α-cristobalite SiO2(101) with 4.9 single silanols per nm², reaction O-SiH3* + O3 → O-SiH2(OOOH)* (oxidant's insertion; following O-H* + SiH3(NiPr2) → O-SiH3* + HNiPr2; the grafted Si is bonded to one O of the surface), 1.63 nm² cell / r²SCAN+rVV10 / Bader charge of the reacting Si atom at the transition state 2.79 e / Bader charge of the reacting H atom at the transition state -0.24 e